Task: estimate the RPBE-D3//r²SCAN+rVV10 result for pyridine adsorbed on α-cristobalite SiO2(101) with 4.9 single silanols per nm² (not dissociated, surface concentration 0.61E14 cm-2) (remark: the same calculation in r2SCAN+rVV10 missed its lab check).
Answer: adsorption energy E_ads (negative = exothermic) -0.84 eV

Q: What does RPBE-D3//r²SCAN+rVV10 give for SiMe3(NMe2) adsorbed on aminated monoclinic HfO2(001), with 3.8 bridging NH2 and 3.8 bridging OH per nm² (not dissociated, surface concentration 0.95E14 cm-2) (remark: not checked against measurements; the surface is metastable, as it has a lower form)?
A: The adsorption energy E_ads (negative = exothermic) is -0.76 eV.

Task: estimate the r²SCAN+rVV10 result for AlCl3 adsorbed on GaN(0001), with H on three in four of the top Ga atoms (not dissociated, surface concentration 0.95E14 cm-2) (remark: not checked against measurements; partly dissociated, with a bond stretched by over 18%; the slab has an unscreened polarization field; counts from the monomer, though the vapour can be largely dimers; a bond of the surface opens).
Answer: adsorption energy E_ads (negative = exothermic) -2.35 eV

Q: What does vdW-DF2 give for the GeH₄/NiAl(110) adsorption system with a bare substrate (not dissociated, surface concentration 1.08E14 cm-2) (remark: the same calculation in r2SCAN+rVV10 missed its lab check; at best metastable, as a reacted form is lower in r2SCAN+rVV10)?
A: The adsorption energy E_ads (negative = exothermic) is -0.18 eV.

Task: estimate the ωB97M-V//r²SCAN+rVV10 result for BrF3 adsorbed on hydroxylated α-Al2O3(0001), with 15.3 bridging OH per nm² (coverage 0.73 per nm², intact) (remark: not checked against measurements).
Answer: adsorption energy E_ads (negative = exothermic) -1.21 eV

Q: What does r²SCAN+rVV10 give for aniline adsorbed on bare TiN(100) (not dissociated, surface concentration 0.86E14 cm-2) (remark: this method missed its lab check)?
A: The adsorption energy E_ads (negative = exothermic) is -1.35 eV.

Task: estimate the HSE06-D3//r²SCAN+rVV10 result for HNEtMe adsorbed on bare Si(100), with buckled dimers (p(2×2)) (coverage 0.85 per nm², intact) (remark: the same calculation in r2SCAN+rVV10 missed its lab check).
Answer: adsorption energy E_ads (negative = exothermic) -2.13 eV

Task: estimate the ωB97M-V//r²SCAN+rVV10 result for MgCp2 adsorbed on a free monolayer of WSe2 (not dissociated, surface concentration 0.66E14 cm-2) (remark: not checked against measurements).
Answer: adsorption energy E_ads (negative = exothermic) -0.62 eV

Task: estimate the optB88-vdW//rev-vdW-DF2 result for CH₃CH₂CH₃ on the Ru/Si-terminated CsCl-type RuSi(110) surface (remark: the same calculation in rev-vdW-DF2 missed its lab check).
Answer: E_ads (negative if bound) -0.43 eV and formation energy relative to CH₄(g) and H₂(g) 0.91 eV

Q: What does r²SCAN+rVV10//rev-vdW-DF2 give for CH3C(CH2)OH adsorbed on Ni(111) (remark: the same calculation in rev-vdW-DF2 missed its lab check)?
A: The E_ads (negative if bound) is -1.28 eV and the formation energy (gas-phase references: CH₄, H₂O, H₂) is 2.44 eV.

Task: estimate the RPBE-D3//r²SCAN+rVV10 result for atomic F adsorbed on fluorinated anatase TiO2(001), with 4.7 terminal F per nm² (coverage 0.78 per nm²) (remark: not checked against measurements; distant slab atoms move, so it may depend on the cell's size; the real surface's reconstruction is left out).
Answer: adsorption energy E_ads (negative = exothermic) -1.76 eV and energy of adsorption from half an isolated F₂ molecule -0.78 eV

Q: What does RPBE//rev-vdW-DF2 give for CuI adsorbed on Cu(111) (remark: the same calculation in rev-vdW-DF2 missed its lab check)?
A: The E_ads (negative if bound) is -1.72 eV and the E_form (ref. Cu(s), HI(g), H₂(g)) is -0.54 eV.